K3Cu2Au11(001) surface in #12 | DFT (r2SCAN) | work function Φ: 2.81 eV
IrCd4(110) surface in #229 | DFT (r2SCAN) | work function Φ: 3.82 eV
Ni3Al2Si3(103) surface in #59, NSP calculation | DFT (r2SCAN) | work function Φ: 4.51 eV
ordered Cu2Te2.5Se0.5(021) surface in #59 | DFT (r2SCAN) | work function Φ: 4.82 eV
ScZr2Ge3(113) surface in #63 | DFT (r2SCAN) | work function Φ: 4.17 eV
Ba2Sb(100) surface in #139 | DFT-PBEsol | work function Φ: 2.47 eV
In2Se(10-10) surface in #164 | r2SCAN+rVV10 | work function Φ: 3.84 eV
PdPt3Sn4(10-11) surface in #164 | DFT (r2SCAN) | work function Φ: 4.51 eV